{"formula": "imidazole adsorbed on TiN(111), with a full layer of O in the places of the next N", "case": "associative (non-dissociative) adsorption at 1.08 nm⁻²", "xc": "vdW-DF2", "remark": "an idealized termination; a bond of the surface opens", "shortest bond from adsorbate N to surface Ti [Å]": 2.15}